tetragonal KLaCr2O6 [P4/mmm, tetragonal] | PBE | theoretical density 5.504 g/cm³ | avg. NN distance rNN 2.060 Å | lattice parameter a 3.885 Å | lattice constant c 7.557 Å | mean distance between the chromium site and the 6 closest atoms 1.932 Å